Simulation summary

crystal	symmetry	case	method	lowest zone-centre optic mode frequency (negative when imaginary) [1/cm]
FePt$_2$Sb	I4/mmm	on the lattice of FeRh2Sb	DFT-r2SCAN	66.99